With r2SCAN+rVV10, we obtain for the band of the antisymmetric deformation of CH3 bonded to Si (6 modes per cell) at the reacting site before the step O-SiMe3* + SiH2Cl2 → O-SiH2Cl* + SiMe3Cl (earlier: SiMe3(NMe2) binds at O-H and loses NMe2 as HNMe2) on hydroxylated (101) face of α-cristobalite SiO2 with 4.9 OH nm⁻² present as single silanols (supercell cross-section 1.6 nm²) (remark: not checked against measurements) an IR intensity per cell with the field normal to the surface of 8.4 km/mol.